DFT results

TaHf2S4Se2 (space group No. 164), Cl_S (site 2 of 2), site fraction 1/16 by rVV10 → mean density of states in a window of roughly ±0.4 eV centred on EF 0.350 states/eV per atom
Bi3GaAg3S8 (space group No. 166), neutral Ga_S (5-fold site), simulation box of 30 atoms by DFT-r2SCAN → mean density of states in a window of roughly ±0.4 eV centred on EF 0.154 states/eV per atom
Co3InAu2Ni10 (space group No. 47) by DFT-HSE06 → mean density of states in a window of roughly ±0.4 eV centred on EF 0.287 states/eV per atom, spin polarisation of the electronic states near the Fermi level -28.16 %, highest spin magnetic moment among all atomic sites 2.259 μ_B
Zr8La (space group No. 139) by DFT-PBEsol → formation energy from the elements 0.08 eV atom⁻¹